| Crystal | System | Theory | Remark | Effective Bader charge at the TS geometry of the N atom taking part in the reaction [e] | Effective Bader charge at the TS geometry of the H atom taking part in the reaction [e] | Effective Bader charge at the TS geometry of the Al atom taking part in the reaction [e] |
|---|---|---|---|---|---|---|
| AlN(0001̄) covered with H | reaction AlCH3(g) + H* → AlH(CH3)* (insertion in a surface bond) at a surface N atom, θ(H) = 3/4 of atop sites, 1.00 nm² surface cell | r2SCAN+rVV10 | charges from the smooth valence density | -2.15 | -0.28 | 1.64 |